Computed values

Al5 Ni1 Y1 (No. 123); DFT (r2SCAN); formation energy from the elements: -0.48 eV/atom
B4 Hf1 Mn1 (No. 65); DFT (r2SCAN); formation energy from the elements: -0.67 eV/atom
Ba2 Ce1 S4 (No. 55); r2SCAN+rVV10; formation energy from the elements: -2.31 eV/atom
NaCaN (Pnma); DFT (r2SCAN); formation energy from the elements: -0.48 eV/atom
Cu8 Se11 Si29 (No. 25); DFT (r2SCAN); formation energy from the elements: -0.14 eV/atom
O8 Sr1 Th1 V2 (No. 82); r2SCAN+U; formation energy from the elements: -3.14 eV/atom
C5 Si2 (No. 33); DFT (PBEsol); formation energy from the elements: 1.10 eV/atom
GeNbCl6F2 (C2/m); r2SCAN+rVV10; formation energy from the elements: -1.79 eV/atom
C2 Hf1 Mg2 O3 Ti2 (No. 166); DFT (r2SCAN); formation energy from the elements: -2.14 eV/atom
As2 Mo1 Te2 (No. 156); r2SCAN+rVV10; formation energy from the elements: -0.17 eV/atom
WSCl2 (C2/m); r2SCAN+U+rVV10; formation energy from the elements: -0.77 eV/atom
CsNi2Te2 (I4/mmm); DFT (r2SCAN); formation energy from the elements: -0.46 eV/atom
C4 Mo1 V3 (No. 194); DFT (r2SCAN); formation energy from the elements: -0.44 eV/atom
TiSBr (Pmmn); r2SCAN+rVV10; formation energy from the elements: -1.55 eV/atom
Ag4 Ni2 O9 Te2 (No. 8); r2SCAN+U; formation energy from the elements: -0.87 eV/atom
Mn1 O4 Pd1 (No. 18); r2SCAN+U; formation energy from the elements: -1.16 eV/atom